First-principles data

Formula	Symmetry	System	Method	Energy of filled surface states above the top of the valence band [eV]	Direction-averaged surface stress (tensile positive) [N/m]
FeRuO4	P21/c	(001) surface, ending in 2 O over FeRu	DFT-r2SCAN	0.23	1.2